Computed values

formula & space group & functional & remark & result \\
\hline
In2BiAs & I-42d & Boltzmann equation in r2SCAN+rVV10 & without scattering by electrons & ratio of largest to smallest principal lattice thermal conductivity at 300 K from the phonon Boltzmann equation at the r²SCAN level 1.01; worst-direction phonon thermal conductivity kph at 300 K (Boltzmann transport, r2SCAN) 4.61 W/m·K; average κ_lat (r2SCAN+vdW, 300 K) 4.63 W/m·K \\
3R-AgScO2 & - & HSE06 hybrid DFT & - & theoretical minimum direct band gap 4.16 eV \\